centrosymmetric orthorhombic (Pbcn) HfO2 with Ba dopants on 6.25% and W dopants on 6.25% of the metal sites, stress-free, one quasi-random Hf28Ba2W2O64 cell | r²SCAN+rVV10 (remark: not checked against measurements) | min(a_pc, b_pc, c_pc): 4.981 angstrom | length of the middle pseudocubic axis: 5.177 angstrom | longest pseudocubic lattice constant: 5.669 angstrom
gaseous IrF2(NH2), name: amidodifluoroiridium | binary-encounter-Bethe (BEB) theory on G0W0 levels//ωB97X-D3(BJ) (remark: not checked against measurements) | electron collisional ionisation rate coefficient in a Maxwellian plasma with kT_e = 2 eV: 4e-16 m³/s | electron collisional ionisation rate coefficient in a Maxwellian plasma with kT_e = 3 eV: 2.8e-15 m³/s | electron collisional ionisation rate coefficient in a Maxwellian plasma with kT_e = 5 eV: 1.6e-14 m³/s | electron collisional ionisation rate coefficient in a Maxwellian plasma with kT_e = 10 eV: 7.8e-14 m³/s
hexagonal Ti3SiC2 (P6_3/mmc, No. 194), one O atom captured by the C monovacancy, O next to 6 Ti, including the vacancy's formation, O taken from O2 gas, removed C referred to the pure element | RPBE on rescaled r²SCAN geometries (remark: not checked against measurements) | energy of solution ΔE_sol (ZPE not included): -2.93 eV | impurity solution energy after r2SCAN zero-point correction: -2.90 eV
monoclinic HfO2 (P21/c), La on Hf's site next to W on Hf's site, charge +1 | r2SCAN meta-GGA | Bader charge on a single O atom at 1.3 Å from the defect centre: -1.20 e | Bader charge on a single O atom at 1.4 Å from the defect centre: -1.13 e | Bader charge on a single O atom at 2.4 Å from the defect centre: -1.17 e | Bader charge on a single O atom at 2.6 Å from the defect centre: -1.32 e | Bader charge on a single O atom at 2.7 Å from the defect centre: -1.28 e | Bader charge on a single O atom at 2.8 Å from the defect centre: -1.34 e
bare rutile TiO2(110), ordered monolayer of the amine C12H27N (R-NH2 → RNH2*, R = dodecyl), 5.23 molecules per nm², 2 per cell | BEEF-vdW on rev-vdW-DF2 geometries (remark: this kind of calculation missed its lab check; sensitive to the slab's thickness; such changes were mostly too negative; not every molecule is bonded to the surface) | coating-induced vacuum level shift without band bending: -1.74 eV
the gas-phase ligand exchange RuHCl3 + BH3 → RuH2Cl2 + BH2Cl | ωB97X-D3(BJ) | length of the newly formed Ru–H bond in the first product: 1.54 angstrom | Mayer bond order (MBO) of the newly formed Ru–H bond in the first product: 0.95 | q_Ru (Hirshfeld, product 1): 0.44 e
m-ZrO2, point defect Sc_Zr, charge +1, spin 1, about C1 symmetry, nucleus: Zr with 7 O at 2.06 to 2.25 Å, 2.19 Å from the atom with the most spin | HSE06 hybrid DFT (remark: a lower, rearranged state exists; the isotropic part lacks core polarization) | anisotropic component (A∥ − A_iso)/2 of the ⁹¹Zr hyperfine tensor: 0.31 MHz
bare Ir(111) surface, C atom (bonded to 3 H and C; one of 3 alike) of intact adsorbed tBuNH2, coverage 0.98 per nm² | r²SCAN on r²SCAN+rVV10 geometries | ground-state Bader charge of C: -0.01 e | Bader charge on C in the core-hole state, including the charge of the hole: -1.11 e | Bader electrons gained by the adsorbate upon core-hole creation (overestimates the charge transfer): 0.34 | difference between the highest and lowest initial-state C 1s shifts of like atoms: 0.28 eV
bare hexagonal La2O3(0001), C atom (bonded to H and 2 C; one of 3 alike) of intact adsorbed pyridine, coverage 0.83 per nm² | r²SCAN on r²SCAN+rVV10 geometries | ground-state Bader charge of C: -0.09 e | difference between the highest and lowest initial-state C 1s shifts of like atoms: 0.33 eV
amorphous ternary oxide containing indium and zinc in a mole ratio of 1 to 1, Zn atom (neighbours O at 2.08, 2.09, 2.10 and 2.20 Å; H at 1.70 Å; nearest metal Zn at 2.82 Å; 1.7 Å from the defect) at interstitial H (charge -1; as H on metal; nearest metals Zn at 1.7 Å, Zn at 1.8 Å, Zn at 2.8 Å, Zn at 3.1 Å and In at 3.5 Å) | LAK ΔSCF on r²SCAN geometries (remark: not checked against measurements; a learned potential made the glass; usually not the lowest form at this charge; without the cell's charged background, about 0.2 eV higher per unit of positive charge) | Zn 2p core-level binding energy shift relative to the Zn average in the defect-free film: -0.12 eV
interstitial Ru in amorphous La2Hf2O7, charge -1, Fermi level at mid-gap, mean over cells' lowest sites | PBEsol on r²SCAN geometries (remark: not checked against measurements; a learned potential made the glass) | solution energy relative to bulk Ru: 4.18 eV | incorporation energy relative to an isolated Ru atom: -3.59 eV
gas-phase silylation Rh(hfac)(CO)2 + SiHCl3 → Rh(SiCl3)(CO)2 + Hhfac, Hhfac: hexafluoroacetylacetone (enol), hfac: hexafluoroacetylacetonate | PBE0-D3(BJ)//ωB97X-D3(BJ) (remark: not checked against measurements) | TS enthalpy at 298 K relative to separated reactants (singlet pathway, step 1 of 2): 54.2 kJ/mol
β-Si3N4(0001) with 6.0 Si-H and 6.0 NH per nm², surface Si atom (bonded to 3 N, and to O of the adsorbate; 0.1 Å below the adsorbate-free surface's top heavy atom) beside reacted O3 (split into OH (with H from the slab, on Si), O (on Si) and O (on N)), coverage 0.67 per nm² | r²SCAN+rVV10 (remark: other products may be lower) | shortest Si–N bond length: 1.71 angstrom | maximum Si–N bond length: 1.80 angstrom | r(Si_surf–O_ads): 1.62 angstrom
gas-phase protonolysis WOF4 + HN(CH3)2 → WO(N(CH3)2)F3 + HF | PW6B95-D3(BJ)//ωB97X-D3(BJ) (remark: the same calculation in ωB97M-V missed its lab check on transition metals' reaction enthalpies) | enthalpy of reaction at 298 K: 20.8 kJ/mol
the reaction SiCHCH2* → CH2CH* + Si* on Al/Cu-terminated θ-CuAl2(101) | rev-vdW-DF2 (remark: this method missed its lab check) | activation energy from the adsorbed reactant: 0.80 eV
RhCl adsorbed on Al/Rh-terminated RhAl(110) precovered with 7.9 CH per nm², 1.01 nm² cell | rev-vdW-DF2 (remark: the surface itself rearranges; the search may have missed a lower arrangement of the layer) | shortest adsorbate-to-substrate Rh–Al bond distance: 2.38 angstrom | shortest Rh-Rh bond length at the adsorbate/surface interface: 2.70 angstrom | shortest adsorbate-to-substrate Cl–Al bond distance: 2.32 angstrom | d_Rh–Cl of the adsorbed species: 2.43 angstrom